| Crystal | Space group | System | Functional | Result | experiment |
|---|---|---|---|---|---|
| cubic Hf2MnIr(1 1 0) surface | Fm-3m | spin polarisation off | r2SCAN meta-GGA | work function 4.43 eV | - |
| monoclinic Rb2GeBr4(1 1 -1) surface | P21/m | - | r2SCAN meta-GGA | surface energy 0.11 J/m² | - |
| RbNi12Cu3Zn7Te2 | P4/mmm | - | r2SCAN meta-GGA | surface energy of the lowest termination of the easiest face 0.30 J/m²; work function of the lowest termination of the easiest face 1.56 eV | - |
| zinc blende MgTe | - | - | r2SCAN+rVV10 | density 3.78 g/cm³; energy above competing phases -492 meV/atom; cohesive energy 3.19 eV/atom | MgTe (phase not stated): cohesive energy 571 kJ/mol (heats of formation); MgTe (wurtzite, P63mc): density 3.86 g/cm³ (calculated density) |